When the (001) surface of Ti5Mn4Ag (space group P4/mmm) is calculated with DFT-r2SCAN (remark: on the Ti side of (001), with the saddle 2.63 eV below the gas), the activation barrier Ea for dissociative adsorption of N2(g) calculated with the r2SCAN functional is 0.00 eV.